Simulation summary

Calculations on the (100) surface of CeOsSi3 (space group I4mm) (12.5 Å film) with GGA-PBEsol yield a density of states within about 0.2 eV of the Fermi energy of 1.150 states/eV per atom. Calculations on a (100) slab of Au2Ba2Sn (space group No. 71) (thickness t = 7.1 Å) with r²SCAN (remark: doubtful) yield a density of states within about 0.2 eV of the Fermi energy of 0.474 states/eV per atom. With r2SCAN+D3(BJ)-ATM, we obtain for Ga2PdSc4Zn (space group No. 166) a density of states within about 0.2 eV of the Fermi energy of 0.474 states/eV per atom. Calculations on a (10-11) slab of CuPd2Sn4 (space group No. 166) (thickness t = 3.7 Å) with HSE (remark: doubtful) yield a density of states within about 0.2 eV of the Fermi energy of 0.549 states/eV per atom. Calculations on the (100) surface of La2ScGe2 (space group P4/mbm) (7.5 Å film) with BEEF-vdW yield a density of states within about 0.2 eV of the Fermi energy of 1.454 states/eV per atom. Calculations on IrSi3Tb (space group No. 107) with HSE12 yield a density of states within about 0.2 eV of the Fermi energy of 0.200 states/eV per atom, a spin polarisation of the electronic states near the Fermi level of 6.05 % and a largest atomic spin magnetic moment of 6.051 μB. Calculations on the (100) surface of Sr2Cu (space group I4/mmm) (9.5 Å film) with HSE yield a density of states within about 0.2 eV of the Fermi energy of 0.747 states/eV per atom. Calculations on CoHfRhSc (space group No. 216) with HISS yield a density of states within about 0.2 eV of the Fermi energy of 0.267 states/eV per atom, a spin polarisation of the electronic states near the Fermi level of 77.36 % and a largest atomic spin magnetic moment of 1.711 μB. With LDA, we obtain for a (10-10) slab of Ca3CuIn3Si2 (space group No. 189) (thickness t = 12.5 Å) a density of states within about 0.2 eV of the Fermi energy of 0.338 states/eV per atom. Calculations on Se4TeV (space group No. 12) with HSEsol yield a density of states within about 0.2 eV of the Fermi energy of 0.174 states/eV per atom, a spin polarisation of the electronic states near the Fermi level of 76.55 % and a largest atomic spin magnetic moment of 1.748 μB. Calculations on the (11-20) surface of SrGaSi (space group P-6m2) (4.2 Å film) with GGA-PBEsol (remark: doubtful) yield a density of states within about 0.2 eV of the Fermi energy of 0.911 states/eV per atom. Calculations on a (001)-oriented film of La2Ni3Si2 (thickness: approx. 12 Å, indexing: ordered cell, substitution: Pd for outermost Ni) with GGA-PBEsol yield a density of states within about 0.2 eV of the Fermi energy of 0.654 states/eV per atom. With r2SCAN+rVV10, we obtain for a (11-20) slab of Co2La6Pd (space group No. 162) (thickness t = 7.0 Å) a density of states within about 0.2 eV of the Fermi energy of 1.050 states/eV per atom. Calculations on a (100) slab of Ge2PdY2 (space group No. 127) (thickness t = 6.8 Å) with r²SCAN (remark: doubtful) yield a density of states within about 0.2 eV of the Fermi energy of 0.434 states/eV per atom. Calculations on the (110) surface of Ti3WRu2 (space group P4/mmm) (4.3 Å film) with r2SCAN+SOC yield a density of states within about 0.2 eV of the Fermi energy of 0.972 states/eV per atom. Calculations on Ga2Hf (space group No. 65) with r²SCAN yield a density of states within about 0.2 eV of the Fermi energy of 0.287 states/eV per atom. Calculations on a (101) slab of Co5NbSc4 (space group No. 123) (thickness t = 12.1 Å) with r²SCAN yield a density of states within about 0.2 eV of the Fermi energy of 0.509 states/eV per atom, a spin polarisation of the electronic states near the Fermi level of 33.73 % and a largest atomic spin magnetic moment of 1.967 μB. With GGA-PBEsol, we obtain for the (100) surface of VZnGa2 (space group I-4m2) (5.4 Å film) a density of states within about 0.2 eV of the Fermi energy of 0.778 states/eV per atom, a spin polarisation of the electronic states near the Fermi level of -13.19 % and a largest atomic spin magnetic moment of 1.852 μB. With GGA-PBEsol, we obtain for a (110) slab of Ag3AuY2 (space group No. 99) (thickness t = 7.8 Å) a density of states within about 0.2 eV of the Fermi energy of 0.688 states/eV per atom. With r2SCAN+rVV10, we obtain for a (0001) slab of AlPd2Sc4 (space group No. 166) (thickness t = 14.7 Å) a density of states within about 0.2 eV of the Fermi energy of 0.609 states/eV per atom. With WC, we obtain for a (100) slab of Al3V5 (space group No. 119) (thickness t = 5.5 Å) a density of states within about 0.2 eV of the Fermi energy of 1.127 states/eV per atom. With HSE, we obtain for a (110)-oriented film of Hf3MoRu2 (thickness ≈ 11 Å, Ir substituted for the outermost Ru) a density of states within about 0.2 eV of the Fermi energy of 0.615 states/eV per atom. Calculations on the (10-11) surface of UB2 (space group P6/mmm) (11.0 Å film) with HISS yield a density of states within about 0.2 eV of the Fermi energy of 0.321 states/eV per atom. Calculations on Pd4AuCu (space group P4/mmm) with GGA-PBEsol yield a density of states within about 0.2 eV of the Fermi energy of 1.308 states/eV per atom, a Hill-averaged shear modulus GH of 52.79 GPa, an E_VRH of 145.2 GPa, an elastic constant C11 of 285.1 GPa, an elastic constant C12 of 125.5 GPa and an elastic constant C13 of 175.4 GPa. Calculations on a (001) slab of Si6Ti2V (space group No. 21) (thickness t = 19.4 Å) with LDA yield a density of states within about 0.2 eV of the Fermi energy of 0.466 states/eV per atom. Calculations on a (100)-oriented film of Ni2Si (roughly 8 angstroms thick) with SCAN+rVV10 yield a density of states within about 0.2 eV of the Fermi energy of 0.347 states/eV per atom. With HSE, we obtain for Au2Si2Sm (space group No. 139) a density of states within about 0.2 eV of the Fermi energy of 0.385 states/eV per atom, a spin polarisation of the electronic states near the Fermi level of 40.48 % and a largest atomic spin magnetic moment of 5.786 μB. With HISS, we obtain for a (110) slab of AlMn2Si (space group No. 123) (thickness t = 6.1 Å) a density of states within about 0.2 eV of the Fermi energy of 0.242 states/eV per atom, a spin polarisation of the electronic states near the Fermi level of -37.18 % and a largest atomic spin magnetic moment of 3.900 μB. Calculations on a (100) slab of GaMgZn (space group No. 12) (thickness t = 11.3 Å) with GGA-PBEsol yield a density of states within about 0.2 eV of the Fermi energy of 0.334 states/eV per atom. With r2SCAN+SOC, we obtain for a (110) slab of Al2Pd8Sb (space group No. 12) (thickness t = 11.6 Å) a density of states within about 0.2 eV of the Fermi energy of 0.382 states/eV per atom. Calculations on a (001) slab of Ag2IrZn8 (space group No. 71) (thickness t = 17.0 Å) with r2SCAN+D3(BJ)-ATM yield a density of states within about 0.2 eV of the Fermi energy of 0.304 states/eV per atom. With r²SCAN, we obtain for rhombohedral C6Ca a density of states within about 0.2 eV of the Fermi energy of 0.192 states/eV per atom.